Formula & Space group & Theory & E$_{form}$ [eV atom⁻¹] \\
\hline
Cs2AsP2 & C2/m & r2SCAN & -0.59 \\